Formula  Case  Functional  Remark  Thermodynamically stable charge state with EF at the valence band maximum of amorphous Hf0.5Zr0.5O2 [e]  Thermodynamically stable charge state for EF at the a-Hf0.5Zr0.5O2 CBM [e]
extra H atom at an interstitial site near the amorphous Hf0.5Zr0.5O2/amorphous SiO2 interface  distance to interface 1 = 0.1 Å, in a-Hf0.5Zr0.5O2, CN(O) = 1 at q = +1, CN(Hf) = 1 at q = -1  HISS  one site in one model; shallow levels aren't counted; includes a wider rearrangement of the stack; its depth differs with its charge  1  -1